GaCu2LaGe [No. 129], (100) slab, 4.2 Å film | DFT-HSE06 | theoretical band gap: 0.0 eV
Ta3Cr [P4/mmm] | PBEsol+DMFT | largest lasting moment of a d shell in the paramagnet: 0.368 μB | largest instantaneous moment of a d shell: 1.919 μB | mass enhancement of the quasiparticles: 1.146
Ca6AgGa5 [Cmmm] | DFT-r2SCAN | density of states within about 0.4 eV of the Fermi level: 0.469 states/eV per atom
Cd3Mg2Se3Te2 [No. 8], Te(Se)^{0} center (site 3 of 3), 30-atom cell, from the pure elements | DFT (LDA) (remark: doubtful: it includes the strain energy of another functional's geometry) | formation energy: 0.3 eV